DFT results

formula; symmetry; case; functional; remark; result
BBr₃ + BH₃ → BHBr₂ + BH₂Br (gas-phase ligand exchange); -; -; ωB97M-V//ωB97X-D3(BJ); -; "Eckart tunneling factor at the highest transition state (100 °C) 1; Eckart tunneling factor at the highest transition state (200 °C) 1; Eckart tunneling factor at the highest transition state (300 °C) 1; Eckart tunneling factor at the highest transition state (400 °C) 1"
dissociation of adsorbed CH₂NH into adsorbed CHNH and H on Ru(101̄1); -; -; r²SCAN+rVV10//rev-vdW-DF2; the same calculation in rev-vdW-DF2 missed its lab check; "activation barrier from the adsorbed reactant 0.11 eV; energy of the transition state relative to the gas-phase reactant -2.59 eV"
Cu; Fm-3m; Zn-O pair (Zn on Cu's site and interstitial O), 108-site supercell, 1.98 Å apart, sharing no host neighbours, O beside 5 Cu; r2SCAN; -; "change in the relaxation volume on pairing -0.2 Å³; largest displacement of a host atom 0.19 Å; Bader charge of Zn 0.47 e; shortest Zn-Cu distance 2.43 Å; displacement of Zn off the lattice site 0.24 Å; Bader charge of O -1.18 e"
amorphous hydrogenated silicon with 10 at.% hydrogen content (simulated as H₁₂Si₁₀₈); -; one CH4 molecule, at one cell's lowest site, centred 2.09 Å from the nearest atom of the undisturbed glass, closest contact H to H 2.06 Å, at rest; r²SCAN+rVV10; a learned potential made the glass; "harmonic wavenumber of the guest with the glass held still (7th highest mode) 1300 cm-1; harmonic wavenumber of the guest with the glass held still (8th highest mode) 1300 cm-1; harmonic wavenumber of the guest with the glass held still (9th highest mode) 1290 cm-1; harmonic wavenumber of the guest with the glass held still (10th highest mode) 380 cm-1; harmonic wavenumber of the guest with the glass held still (11th highest mode) 280 cm-1; harmonic wavenumber of the guest with the glass held still (12th highest mode) 240 cm-1"
amorphous oxide with a metal composition of In:Ga:Zn = 2:3:1; -; "In atom (bonded to 5 O and 1 H; to 6 O without the defect; 1.92 Å from the defect) at an O vacancy holding one H (charge +1; as H on metal; the missing O was bonded to 2 In, 1 Ga and 1 Zn; nearest metals Ga at 1.8 Å, In at 2.1 Å, Zn at 2.5 Å, In at 2.5 Å and In at 3.6 Å)"; HSE06 on r²SCAN geometries; "such values missed their lab check, which had only other elements; a learned potential made the glass; the sign means little, as η is near 1"; quadrupole coupling C_Q of ¹¹⁵In 182 MHz
organosilicate glass (SiCOH) with one methyl group to each Si (modelled as Si22C22O33H66); -; one NH3 molecule, at one cell's bottleneck, centred 1.79 Å from the nearest atom of the undisturbed glass, closest contact H to H 2.21 Å, at the transition state; r²SCAN+rVV10; "the glass is a bond-switching model; what the saddle joins is unconfirmed; the barrier is only a lower bound for its path; a lower path may be missing"; "harmonic wavenumber of the guest with the glass held still (highest mode) 3560 cm-1; harmonic wavenumber of the guest with the glass held still (2nd highest mode) 3560 cm-1; harmonic wavenumber of the guest with the glass held still (3rd highest mode) 3440 cm-1; harmonic wavenumber of the guest with the glass held still (4th highest mode) 1640 cm-1; harmonic wavenumber of the guest with the glass held still (5th highest mode) 1640 cm-1; harmonic wavenumber of the guest with the glass held still (6th highest mode) 1060 cm-1"
C filling a single Ni vacancy 0.7 Å beneath the δ-Ni₂Si(100) surface with Ni termination; -; axes b < a < c, C relaxes off the site; r²SCAN+rVV10 on rescaled rev-vdW-DF2 geometries; "the same calculation in rev-vdW-DF2 missed its lab check on pure metals; the clean slab may be magnetic"; substitution energy (C taken from gaseous CH4 minus 2 H2, Ni returned to ferromagnetic solid Ni) 3.87 eV
transition state of the gas-phase abstraction Pt(MeCp)(CH3)3 + NH2 → Pt(cyclo[C(CH2)CHCHCHCH])(CH3)3 + NH3; -; doublet path; ωB97X-D3(BJ); -; "C-H distance (breaking bond) 1.28 Å; C-H Mayer bond order (breaking bond) 0.60; N-H distance (forming bond) 1.32 Å; N-H Mayer bond order (forming bond) 0.47"
aqueous C6H4N3⁻; -; "singlet; ligand, in any protonation state: benzotriazole"; B3LYP-D4/C-PCM with no outer waters; -; zero-point energy 244.1 kJ/mol
the Σ41 (910)[001] symmetric tilt grain boundary in fcc Ir; -; -; r²SCAN + Landauer transport; "this method missed its lab check; may not be converged"; "specific resistance 0.383 fΩ m²; mean electron reflection probability 43.7 %; Landauer conductance per area 1.141 ×10¹⁵ S/m²"
solid Si3O2Cl8 (SMILES Cl[Si](Cl)(Cl)O[Si](Cl)(Cl)O[Si](Cl)(Cl)Cl); -; molecular crystal, space group Pnma, 4 formula units per primitive cell; rev-vdW-DF2; "this method missed its lab check on differences between like compounds; melting and decomposition are ignored; a very soft mode may overstate the entropy and pressure; this functional's sublimation energies depend on the pseudopotentials"; "log10 of the vapor pressure in Pa (0 °C) -0.7; log10 of the vapor pressure in Pa (25 °C) 0.7; log10 of the vapor pressure in Pa (50 °C) 1.9; log10 of the vapor pressure in Pa (100 °C) 3.9; sublimation temperature at a vapor pressure of 1 Torr 328 K"
the reaction SiH2F* → SiHF* + H* on Si-terminated tetragonal MoSi2(112); -; -; rev-vdW-DF2; not checked against measurements; reaction energy (each species adsorbed separately) -0.32 eV
cubic TiN; Fm3̄m; vacancy-assisted W migration, on Ti's site, paired with a vacancy of Ti; r2SCAN; this method missed its lab check; activation energy of diffusion at a fixed vacancy concentration 4.16 eV
Al(NMe2)3 adsorbed on bare Mo(110); -; coverage 0.89 per nm², intact; vdW-DF2; "the same calculation in r2SCAN+rVV10 missed its lab check; counts from the monomer, though the vapour can be largely dimers"; adsorption energy (negative if bound) -1.85 eV
AlN(0001) with a mixed 3:1 NH₂:NH₃ termination, one group on every top Al atom; -; aniline adsorbed, 1.00 nm² cell; transition-state theory on r²SCAN+rVV10; "not checked against measurements; the polar slab has an unscreened field"; "Arrhenius activation energy of molecular desorption (250 °C) 0.55 eV; log10 of the prefactor of molecular desorption in s⁻¹ (250 °C) 16.7; log10 of the rate constant of molecular desorption in s⁻¹ (150 °C) 10.1; log10 of the rate constant of molecular desorption in s⁻¹ (250 °C) 11.4; log10 of the rate constant of molecular desorption in s⁻¹ (350 °C) 12.2; log10 of the rate constant of molecular desorption in s⁻¹ (450 °C) 12.8"
N segregated to the Ir(111)/Ru(0001) coherent interface; -; one solute atom per 0.77 nm², matched at 1:1 surface cells, rotated by 0°, Ru strained by 0.5% and 0.5%; PBEsol; "not checked against measurements; an idealized interface, with no sites tried inside the Ru"; segregation energy from an interstitial site in bulk Ir (negative if bound) (most stable site) -0.79 eV